YZrCoNiAl (space group Pmm2), m/n superlattice, m = 1, n = 1 by r2SCAN+rVV10 -> average DOS within approximately ±0.4 eV of the Fermi level 0.879 states/eV per atom
Ru2BC (space group P-6m2), 4 + 4 superlattice by r2SCAN -> average DOS within approximately ±0.4 eV of the Fermi level 0.369 states/eV per atom